Simulation summary

DFT (r2SCAN) gives a complex of zinc at the gallium position and sulfur at the oxygen position in β-gallium(III) oxide (charge -1, on the O site with 3 Ga at 1.84 to 1.94 Å and the Ga site with 4 O at 1.84 to 1.87 Å, atom: Zn with 3 O at 1.89 to 1.93 Å and 1 S at 2.21 Å, part of the defect) a net Bader charge on Zn in the ground state of 1.22 e.
DFT (r2SCAN) gives Zn_i in amorphous TaB2 (relaxed from the largest voids, mean over sites) (remark: a learned potential made the glass) a Bader charge of Zn at the saddle point of the lowest-barrier hop of 0.10 e, a volume of the Bader basin of Zn at the easiest hop's saddle of 12.0 Å^3, a magnetic moment of Zn at the easiest hop's saddle of 0 μ_B and a d_NN(Zn) at the saddle point of the lowest-barrier hop of 2.00 Å.
DFT (r2SCAN) predicts that zinc diffusion via vacancies in niobium disilicide (NbSi2) [P6222, #180] (on Si's site, paired with a vacancy of Si) has a q_Bader(Zn) at the transition state of -0.12 e, a transition-state zinc magnetic moment of 0 μ_B, a V_rel (saddle point) of 4.0 Å^3, a minimum Zn-Si distance at the transition state of 2.47 Å and a minimum Zn-Nb distance at the transition state of 2.64 Å.
DFT (r2SCAN) gives zinc sulphide (ZnS) [P63mc, #186] (wurtzite structure) a Bader charge of Zn on the site beside 4 S of 0.95 e and a Bader charge of S on the site beside 4 Zn of -0.95 e.
DFT (r2SCAN) predicts that zinc diffusion via vacancies in ruthenium monosilicide (RuSi) [Pm-3m, #221] (on Si's site, paired with a vacancy of Si) has a Bader charge on Zn in the most stable configuration of 0.50 e, a magnetic moment of the zinc atom in the minimum-energy configuration of 0 μ_B, a ground-state relaxation volume of -5.3 Å^3, a shortest Zn-Ru distance in the lowest-energy state of 2.57 Å and a shortest Zn-Si distance in the lowest-energy state of 2.86 Å.
DFT (r2SCAN) predicts that Ru-site Zn in amorphous Ru72B28 (mean over sites) (remark: a learned potential made the glass) has a net Bader charge of Zn of 0.43 e, a Bader volume of Zn of 10.1 Å^3, a magnetic moment of Zn of 0 μ_B and a minimum interatomic distance to Zn of 2.25 Å.
DFT (r2SCAN) predicts that interstitial zinc (Zn_i) diffusion in tantalum (Ta) [P42/mnm, #136] has a q_Bader(Zn) at the transition state of -0.98 e, a transition-state zinc magnetic moment of 0 μ_B, a V_rel (saddle point) of 19.1 Å^3 and a minimum Zn-Ta distance at the transition state of 2.34 Å.
DFT (r2SCAN) gives an extra Zn atom in amorphous GeO2 (charge +2, mean over cells) (remark: a learned potential made the glass) a Bader net charge q_B of Zn at the initial site of the migration path of 1.40 e, a total magnetic moment in the initial state of migration of 0.0 μ_B, a distance from Zn to its nearest atom at the start of migration of 1.96 Å and a strain energy of the amorphous host at the initial state of the hop of 1.78 eV.
r2SCAN on r2SCAN+rVV10 geometries gives a surface Zn atom (bonded to H and 3 O; 1.4 Å below the adsorbate-free surface's top heavy atom) beside reacted B2H6 (rearranged) on hydroxyl-terminated wurtzite ZnO(0001) with bridging OH at a surface density of 5.6 nm⁻² (coverage 0.92 per nm²) (remark: the slab has an unscreened polarization field; other products may be lower) a Zn Bader charge (ground state) of 1.20 e and a Bader charge on Zn in the core-hole state, including the charge of the hole of 1.76 e.